Simulation summary

[PBEsol] Zn6S5Se (P3m1), +0.75% biaxial strain in the (0001) plane: directionally averaged hole effective mass (harmonic mean) = 0.404 m0, strain energy = 0.873 meV/atom, mean in-plane normal stress in the tension-positive convention = 1.133 GPa
[PBE] Li2Cd2NAs (R3m, No. 160): density of electronic states g(E) within roughly 0.2 eV on either side of the Fermi level = 0.101 states/eV per atom
[PBEsol] GaAl2As3 (P3m1, No. 156), (0001) in-plane biaxial strain of +1.5% (remark: without LO-TO splitting): highest Γ-point phonon frequency = 364 cm-1
[PET-OMAD-S (machine-learned potential)] Si2GeO6 (C222, No. 21), (001) in-plane biaxial strain of +1%: volume = 14.8 Å3/atom
[PBE] NaCl-type erbium arsenide (remark: without LO-TO splitting): highest Γ-point phonon frequency = 158 cm-1
[vdW-DF-cx] ordered WSe0.5Te1.5 (P-6m2, No. 187), P3m1 configuration, 0% heteroatomic pairs (remark: doubtful: it includes the strain energy of another functional's geometry): energy per atom referenced to the P3m1-ordered phase with 7% unlike pairs = 2.250 meV/atom
[PBEsol] Pb2HfO4 (I4/mmm, No. 139), at a pressure of 4 GPa: volume = 15.0 Å3/atom
[WC] CuAl3 (Pm-3m) (remark: doubtful): mean magnitude of the group velocity on the Fermi surface = 12.79 10⁵ m/s
[mBJ] In4SiO8 (C2/m, No. 12), at a pressure of 1.5 GPa (remark: doubtful): directionally averaged hole effective mass (harmonic mean) = 6.088 m0
[PBE] YAlN2 (I41/amd): lowest ω_opt(Γ) (< 0 if imaginary) = -296.9 cm-1
[revPBE] LaMnAu2 (P4/mmm, No. 123) (remark: doubtful: it includes the strain energy of another functional's geometry): formation energy = -0.38 eV per atom
[PBE] TiCoNiAl (Pmmm, No. 47): volume = 12.6 Å3/atom
[WC] MnFe3N (Pm-3m), -3% uniaxial strain along [110], other dimensions held: magnetization M = 0.91 μB/atom
[PBE+D3(BJ)] barium oxide (P4/nmm, No. 129): density = 6.262 g/cm³ [experiment: BaO (cubic, Fm-3m): density = 5.992 g/cm³ (single crystal, 298 K)]
[LDA] In4ISe2S (Cm), at 1 GPa: volume = 26.4 Å3/atom
[PET-OMat-S (machine-learned potential)] Ge2SbGaSe5 (P3m1, No. 156) (remark: doubtful: it includes the strain energy of another functional's geometry): formation energy = -0.27 eV per atom
[PBE] Fe2S3O12 (R-3): magnetization M = 0.59 μB/atom
[PET-OMat-S (machine-learned potential)] Au2PdAg (F-43m) (remark: doubtful: the cell is unstable against strain in DFT): single-crystal elastic constant C11 = 114.8 GPa, single-crystal elastic constant C12 = 132.9 GPa, single-crystal elastic constant C44 = 68.75 GPa
[SevenNet-l3i5 (machine-learned potential)] MoCoSi4 (P4/mmm, No. 123): volume = 14.4 Å3/atom
[PBEsol] InCu7O4 (C2/m, No. 12): minimum first-shell distance around O = 1.819 Å, maximum distance from O to its first-shell neighbors = 1.847 Å
[PBE] R8 silicon (R-3, No. 148): ΔE vs. the cubic diamond phase = 159.9 meV/atom
[HSE06@PBE] WSeTe (P-6m2, No. 187): computed bandgap energy = 1.17 eV
[PBEsol] ScIn2AlO6 (R3), -1% uniaxial strain along [0001]: computed minimum direct energy gap = 2.630 eV
[WC] Na2MnCoAs2 (P-4m2, No. 115), ε_biax = +1.6% in the (110) plane, all other strains zero (remark: doubtful): magnetization M = 0.28 μB/atom
[PBEsol] wurtzite Si0.5Ge0.5 (P6_3mc, No. 186): lowest ω_opt(Γ) (< 0 if imaginary) = 67.73 cm-1
[PBEsol] GaAl3Sb2As2 (R3m): lowest ω_opt(Γ) (< 0 if imaginary) = 42.35 cm-1
[PBE] post-perovskite calcium iridate (remark: doubtful): density of electronic states g(E) within roughly 0.2 eV on either side of the Fermi level = 0.493 states/eV per atom
[PBEsol+U] NiTa2O6 (P42/mnm), no spin: computed minimum direct energy gap = 0.256 eV
[PBE] SbGa2As3 (Imm2): volume = 26.0 Å3/atom
[LDA] D019 YAl3 (P63/mmc): volume = 18.6 Å3/atom
[rev-vdW-DF2] Ge2Bi2Te5 (R3m, No. 160), -0.5% axial strain in the [1-100] direction: strain energy = 0.150 meV/atom, uniaxial stress σ (positive in tension) = -0.287 GPa
[LDA] VPtSe2Te2 (P3m1): density of electronic states g(E) within roughly 0.2 eV on either side of the Fermi level = 0.533 states/eV per atom, spin polarization near EF = 71.56 %, maximum atom-resolved spin moment = 1.410 Bohr magnetons